Formula; Symmetry; System; Method; Volume per atom [Å3/atom]
C₃H₁₂AlN; R3m, No. 160; under biaxial strain of +2.4% in the (11-20) plane; r2SCAN+D3(BJ); 9
Pb4Sn2Se5Te; P3m1; -; PET-OMAD-S (machine-learned potential); 29
HfRu₃Si₄; Pm, No. 6; -; PET-OMat-S (machine-learned potential); 15
Ba3Cu; Cmmm; -; PBEsol; 49
Co₃CuInSb; P3m1, No. 156; -; SevenNet-l3i5 (machine-learned potential); 14
MgBe₂S₃; Cc, No. 9; -; PET-MAD-S 1.6 (machine-learned potential); 17
ordered Hf₀.₅Zr₀.₅Mo₂O₈; C2/m, No. 12; [100] axis strained uniaxially by +1%; PBEsol; 16
ZnPbTe₂; P4/mmm, No. 123; -; PET-OMAD-S (machine-learned potential); 29
Nb₃SnS₆; P6₃22, No. 182; -; PBEsol; 21
LaY₂O₄; Cmcm, No. 63; -; MACE-MPA-0 (machine-learned potential); 15
ZrNbC; P-3m1, No. 164; 2.5 GPa; r2SCAN; 15
ordered PbZr₀.₅Hf₀.₅O₃; P4mm, No. 99; -; MACE-MPA-0 (machine-learned potential); 15